{"formula": "gaseous YCl3(py)", "case": "name: trichloro(pyridine)yttrium", "xc": "ωB97M-V//ωB97X-D3(BJ)", "C 2p character of the excess-electron orbital in the relaxed anion [%]": 71, "N 2p character of the excess-electron orbital in the relaxed anion [%]": 22, "rms radius of the anion orbital holding the extra electron after geometry relaxation [angstrom]": 2.0}